Simulation summary

The W$_{\mathrm{Hf}}$–V$_{\mathrm{O}}$ pair in ordered Hf$_{0.5}$Zr$_{0.5}$O$_{2}$ (Pc) (polar orthorhombic phase, Hf and Zr in alternate (001) planes, charge +1, spin 1/2, on the O site with 2 Hf and 2 Zr at a mean 2.19 Å, about C1 symmetry, nucleus: W with 6 O at 1.94 to 2.16 Å, part of the defect and with the most spin) was studied in hybrid DFT (HSE06) (remark: transition-metal guests' couplings missed their lab check; the orbital term is left out, and may be large; the isotropic part lacks core polarization; in a test radical the isotropic part was over 25% off the all-electron value), where its anisotropic ¹⁸³W hyperfine coupling constant b (A∥ = a + 2b) equals -32.4 MHz.